Simulation summary

When a Ga atom (bonded to 4 O; 3.83 Å from the defect) at interstitial H (charge -1; as H on metal; nearest metals Ga at 1.6 Å, Ga at 2.5 Å, Zn at 2.8 Å, Zn at 2.9 Å and Zn at 3.4 Å) in amorphous oxide with a metal composition of In:Ga:Zn = 1:3:2 is calculated with r2SCAN (remark: not checked against measurements; a learned potential made the glass; usually not the lowest form at this charge; includes a lasting rearrangement of the glass; without the cell's charged background, about 0.2 eV higher per unit of positive charge; with the core hole its sign may differ), the Ga 1s binding energy shift in the initial-state approximation, relative to the Ga mean in the pristine film is 0.03 eV and the initial-state Ga 1s core-level shift (CLS) from the same atom's binding energy in the pristine structure is -0.03 eV.

We ran r2SCAN on a Ga atom (bonded to 4 O; 2.68 Å from the defect) at an O vacancy holding two H (charge +2; as one H on metal and a hydroxyl; the missing O was bonded to 3 In and 1 Zn; nearest metals In at 2.1 Å, In at 2.1 Å, In at 2.6 Å, Zn at 2.7 Å and Ga at 3.2 Å) in amorphous phase of InGaZnO4 (3 K/ps quench) (remark: not checked against measurements; a learned potential made the glass; without the cell's charged background, about 0.2 eV higher per unit of positive charge; with the core hole its sign may differ) and found that its Ga 1s binding energy shift in the initial-state approximation, relative to the Ga mean in the pristine film is -0.14 eV and its initial-state Ga 1s core-level shift (CLS) from the same atom's binding energy in the pristine structure is 0.22 eV.

When a Ga atom (bonded to 4 O; 3.67 Å from the defect) at an O vacancy (charge +2; the missing O was bonded to 1 Ga and 3 Zn; nearest metals Zn at 2.1 Å, Zn at 2.4 Å, Ga at 2.5 Å, Ga at 2.9 Å and Zn at 3.2 Å) in amorphous oxide with a metal composition of In:Ga:Zn = 1:3:6 is calculated with r2SCAN (remark: not checked against measurements; a learned potential made the glass; the structure isn't a minimum in HSE06; includes a lasting rearrangement of the glass; without the cell's charged background, about 0.2 eV higher per unit of positive charge; with the core hole its sign may differ), the Ga 1s binding energy shift in the initial-state approximation, relative to the Ga mean in the pristine film is -0.43 eV and the initial-state Ga 1s core-level shift (CLS) from the same atom's binding energy in the pristine structure is -0.21 eV.

We ran r2SCAN on a Ga atom (bonded to 5 O; 3.45 Å from the defect) at interstitial H (charge -1; as a hydroxyl; nearest metals Ga at 2.6 Å, Zn at 2.7 Å, Ga at 3.1 Å, Ga at 3.2 Å and Ga at 3.3 Å) in amorphous Ga-Zn oxide (Ga:Zn = 5:1) (remark: not checked against measurements; a learned potential made the glass; metals trap two of the electrons, and in HSE06 such forms are almost never as stable as charge +1; includes a lasting rearrangement of the glass; without the cell's charged background, about 0.2 eV higher per unit of positive charge; with the core hole its sign may differ) and found that its Ga 1s binding energy shift in the initial-state approximation, relative to the Ga mean in the pristine film is -0.07 eV and its initial-state Ga 1s core-level shift (CLS) from the same atom's binding energy in the pristine structure is -0.14 eV.

When a Ga atom (bonded to 5 O; 3.41 Å from the defect) at interstitial H (charge -1; as a hydroxyl; nearest metals Zn at 2.7 Å, Ga at 2.7 Å, Zn at 2.7 Å, In at 2.8 Å and In at 3.0 Å) in amorphous oxide with a metal composition of In:Ga:Zn = 4:2:3 is calculated with r2SCAN (remark: not checked against measurements; a learned potential made the glass; metals trap two of the electrons, and in HSE06 such forms are almost never as stable as charge +1; includes a lasting rearrangement of the glass; without the cell's charged background, about 0.2 eV higher per unit of positive charge; with the core hole its sign may differ), the Ga 1s binding energy shift in the initial-state approximation, relative to the Ga mean in the pristine film is 0.27 eV and the initial-state Ga 1s core-level shift (CLS) from the same atom's binding energy in the pristine structure is 0.00 eV.

When a Ga atom (bonded to 5 O; 3.86 Å from the defect) at an O vacancy (charge 0; the missing O was bonded to 3 Ga; nearest metals Ga at 1.6 Å, Ga at 1.6 Å, Ga at 3.0 Å, Ga at 3.1 Å and Ga at 3.8 Å) in amorphous Ga2O3 (a-Ga2O3) is calculated with r2SCAN (remark: not checked against measurements; a learned potential made the glass; with the core hole its sign may differ), the Ga 1s binding energy shift in the initial-state approximation, relative to the Ga mean in the pristine film is -0.36 eV and the initial-state Ga 1s core-level shift (CLS) from the same atom's binding energy in the pristine structure is -0.09 eV.

When a Ga atom (bonded to 4 O; 3.69 Å from the defect) at an O vacancy (charge 0; the missing O was bonded to 2 Ga and 1 Zn; nearest metals Ga at 1.5 Å, Ga at 1.8 Å, Ga at 3.2 Å, Zn at 3.3 Å and Zn at 3.4 Å) in amorphous oxide with a metal composition of In:Ga:Zn = 1:1:2 is calculated with r2SCAN (remark: not checked against measurements; a learned potential made the glass; includes a lasting rearrangement of the glass; with the core hole its sign may differ), the Ga 1s binding energy shift in the initial-state approximation, relative to the Ga mean in the pristine film is 0.12 eV and the initial-state Ga 1s core-level shift (CLS) from the same atom's binding energy in the pristine structure is 0.26 eV.

When a Ga atom (with a share of the trapped electrons; neighbours O at 1.85, 1.87 and 1.91 Å; nearest metal In at 2.69 Å; 5.87 Å from the defect) at interstitial H (charge -1; as a hydroxyl; nearest metals Zn at 2.5 Å, In at 2.6 Å, In at 2.6 Å, Zn at 2.9 Å and Ga at 3.0 Å) in amorphous In-Ga-Zn oxide (In:Ga:Zn = 2:2:1) is calculated with r2SCAN (remark: not checked against measurements; a learned potential made the glass; metals trap two of the electrons, and in HSE06 such forms are almost never as stable as charge +1; includes a lasting rearrangement of the glass; without the cell's charged background, about 0.2 eV higher per unit of positive charge; with the core hole its sign may differ), the Ga 1s binding energy shift in the initial-state approximation, relative to the Ga mean in the pristine film is -0.24 eV and the initial-state Ga 1s core-level shift (CLS) from the same atom's binding energy in the pristine structure is -0.19 eV.

We ran r2SCAN on a Ga atom (bonded to 5 O; 2.66 Å from the defect) at interstitial H (charge -1; as a hydroxyl; nearest metals Ga at 2.5 Å, In at 2.6 Å, Ga at 2.7 Å, In at 2.7 Å and In at 3.5 Å) in amorphous oxide of In and Ga in the atomic ratio 1:2 (remark: not checked against measurements; a learned potential made the glass; metals trap two of the electrons, and in HSE06 such forms are almost never as stable as charge +1; includes a lasting rearrangement of the glass; without the cell's charged background, about 0.2 eV higher per unit of positive charge; with the core hole its sign may differ) and found that its Ga 1s binding energy shift in the initial-state approximation, relative to the Ga mean in the pristine film is -0.39 eV and its initial-state Ga 1s core-level shift (CLS) from the same atom's binding energy in the pristine structure is -0.54 eV.

When a Ga atom (bonded to 5 O; 3.26 Å from the defect) at an O vacancy holding one H (charge +1; as H on metal; the missing O was bonded to 1 In and 2 Ga; nearest metals Ga at 2.1 Å, In at 2.3 Å, Ga at 2.7 Å, Ga at 3.3 Å and In at 3.5 Å) in amorphous In-Ga oxide (In:Ga = 3:1) is calculated with r2SCAN (remark: not checked against measurements; a learned potential made the glass; without the cell's charged background, about 0.2 eV higher per unit of positive charge; with the core hole its sign may differ), the Ga 1s binding energy shift in the initial-state approximation, relative to the Ga mean in the pristine film is -0.22 eV and the initial-state Ga 1s core-level shift (CLS) from the same atom's binding energy in the pristine structure is -0.01 eV.

When a Ga atom (bonded to 4 O; 3.56 Å from the defect) at interstitial H (charge -1; as a hydroxyl; nearest metals Ga at 2.5 Å, In at 2.7 Å, Ga at 2.8 Å, In at 3.1 Å and Ga at 3.3 Å) in amorphous oxide of In and Ga in the atomic ratio 1:1 is calculated with r2SCAN (remark: not checked against measurements; a learned potential made the glass; it may ionize in a larger cell; metals trap two of the electrons, and in HSE06 such forms are almost never as stable as charge +1; includes a lasting rearrangement of the glass; without the cell's charged background, about 0.2 eV higher per unit of positive charge; with the core hole its sign may differ), the Ga 1s binding energy shift in the initial-state approximation, relative to the Ga mean in the pristine film is 0.06 eV and the initial-state Ga 1s core-level shift (CLS) from the same atom's binding energy in the pristine structure is 0.00 eV.

We ran r2SCAN on a Ga atom (bonded to 4 O; 2.51 Å from the defect) at interstitial H (charge +1; as a hydroxyl; nearest metals Ga at 2.5 Å, In at 2.6 Å, In at 2.6 Å, Zn at 2.8 Å and In at 2.9 Å) in amorphous oxide with a metal composition of In:Ga:Zn = 2:1:1 (remark: not checked against measurements; a learned potential made the glass; without the cell's charged background, about 0.2 eV higher per unit of positive charge; with the core hole its sign may differ) and found that its Ga 1s binding energy shift in the initial-state approximation, relative to the Ga mean in the pristine film is 0.34 eV and its initial-state Ga 1s core-level shift (CLS) from the same atom's binding energy in the pristine structure is 0.28 eV.